Calculated properties

- tetragonal AlO2SY (P4mm): DFT-LDA (remark: doubtful) directionally averaged hole effective mass (harmonic mean) 0.769 m₀
- trigonal Cd2S3Se3Zn4 (P3m1), +1% biaxial strain parallel to (10-10), zero out-of-plane strain: Stillinger-Weber (force field) (remark: without LO-TO splitting) highest optical phonon frequency at Γ 425 cm⁻¹